First-principles data

GeSe2 in the amorphous state, one NH3 molecule, at rest in the lowest-energy site of one cell, centered 1.65 Å from the nearest atom of the pristine glass, shortest contact N–Ge 2.00 Å | r2SCAN+rVV10 (remark: a learned potential made the glass; bonds of the glass change) | harmonic wavenumber of the guest with the glass held still (highest mode) 3390 cm-1 | harmonic wavenumber of the guest with the glass held still (2nd highest mode) 3320 cm-1 | harmonic wavenumber of the guest with the glass held still (3rd highest mode) 3060 cm-1 | harmonic wavenumber of the guest with the glass held still (4th highest mode) 1590 cm-1 | harmonic wavenumber of the guest with the glass held still (5th highest mode) 1560 cm-1 | harmonic wavenumber of the guest with the glass held still (6th highest mode) 1340 cm-1
bare α-quartz SiO2(0001), closed by siloxane bridges, reaction N2H4 → NHNH2* + H* (dissociative adsorption), 1.44 nm² cell | RPBE//r2SCAN+rVV10 (remark: not checked against measurements) | adsorption energy before reaction (negative if bound) 0.27 eV | reaction energy (from the separated reactants to the product, at the best site found) 0.08 eV
rhombohedral LaAlO3 (space group R-3c), Ag on Al's site | DD-RSH-CAM (remark: less sure for a partly filled d or f shell; r2SCAN misplaces the host's 4f levels; a charge may not be stable; the host's gap may be too wide) | transition level above valence band (+2/+1) 1.40 eV | transition level below conduction band (+2/+1) 5.02 eV | transition level above valence band (+1/0) 1.49 eV | transition level below conduction band (+1/0) 4.93 eV
the reaction IrCl(CO)3* → IrCl(CO)2* + CO* on Al/Ir-terminated IrAl(110) precovered with 2.0 CH3CH(CH2)CH3 per nm², 1.02 nm² cell | optB88-vdW//rev-vdW-DF2 (remark: the same calculation in rev-vdW-DF2 missed its lab check on clean surfaces' barriers; further bonds break past the saddle) | energy of the transition state relative to the gas-phase reactant -3.11 eV
antipolar orthorhombic (Pbca) Hf0.5Zr0.5O2 with Mg on 3.12% of the cation sites and Ta on 6.25% of the cation sites, stress-free, one quasi-random Zr15Hf14Ta2MgO64 cell | HSE06 on r2SCAN+rVV10 geometries (remark: not checked against measurements) | energy relative to the polar Pca21 phase -9.7 meV per formula unit
reaction Ta((CH3)3CN)(HN(CH3)2)(NH)* → Ta((CH3)3CN)(NH)* + HN(CH3)2* on N-terminated ε-TaN(10-11) | rev-vdW-DF2 (remark: this method puts whole depositions too far uphill) | reaction energy (each species adsorbed separately) 0.07 eV
wurtzite AlN (space group P63mc), Sc on Al's site next to a vacancy of Al, charge -2, spin 1/2, about C1 symmetry, nucleus: Al with 4 N at 1.87 to 1.90 Å, 1.87 Å from the atom with the most spin, the higher in isotropic coupling's size of 2 such | DFT-HSE06 (remark: the isotropic part lacks core polarization) | principal ²⁷Al hyperfine value (smallest in size) -27.0 MHz | principal ²⁷Al hyperfine value (middle in size) -30.4 MHz | principal ²⁷Al hyperfine value (largest in size) -31.0 MHz
HfZrO4 (space group Pc, #7), nearest-neighbor Sc_Hf–F_O pair, ordered alloy, lowest-energy configuration for each charge state | DFT-r2SCAN (remark: not checked against measurements) | lowest principal value of the elastic dipole (positive if it expands the crystal) (charge 0) -1.9 eV | middle principal value of the elastic dipole (positive if it expands the crystal) (charge 0) 1.0 eV | highest principal value of the elastic dipole (positive if it expands the crystal) (charge 0) 2.4 eV